DFT results

Formula  Symmetry  Theory  Remark  Energy relative to the rutile structure [meV/atom]
beta-cristobalite silica  I-42d  rigid-ion Morse (force field)  doubtful  -184.9